Computed values

crystal  symmetry  case  method  remark  result
Ni3Al4  C2/m  -  PBE  -  density of states within about 0.4 eV of the Fermi energy 0.268 states/eV per atom
RuLuB4  Pbam  C substitutional on B (site 1 of 4), x_C = 3.12%  PBE  -  density of states within about 0.4 eV of the Fermi energy 0.223 states/eV per atom
Pt3TeSe5  Cm  neutral Se monovacancy (site 4 of 5), 27-site supercell  optB88-vdW  -  density of states within about 0.4 eV of the Fermi energy 0.359 states/eV per atom
Si2CGe  P6_3mc  neutral Si monovacancy (3-fold site), 32-site supercell  PBEsol  doubtful  density of states within about 0.4 eV of the Fermi energy 0.195 states/eV per atom
rock salt lanthanum monotelluride  -  Br substitutional on Te, 1/16 substitution  r2SCAN  -  density of states within about 0.4 eV of the Fermi energy 0.689 states/eV per atom
PdPtSi2  Pmn2_1  -  r2SCAN  -  density of states within about 0.4 eV of the Fermi energy 0.251 states/eV per atom
Pt2Co3Mn3  P4mm  -  LDA  not the ground state  density of states within about 0.4 eV of the Fermi energy 1.473 states/eV per atom; spin polarisation near the Fermi level -13.03 %; max. atomic spin moment ms 3.124 μB
Mo2WTaP4  Pmm2  As substitutional on P (next to 2 Mo and 4 W), doped with 25% arsenic, biaxially strained by -0.8% in the ordered crystal's own (001) plane  PW91  -  density of states within about 0.4 eV of the Fermi energy 0.382 states/eV per atom